| Formula | Symmetry | Functional | Remark | Energy of mixing from LaZnAs and LaZnP in the P63/mmc structure [meV/atom] |
|---|---|---|---|---|
| La$_2$Zn$_2$AsP | C2/m, no. 12 | r²SCAN+SOC | doubtful: it includes the strain energy of another functional's geometry | 3.292 |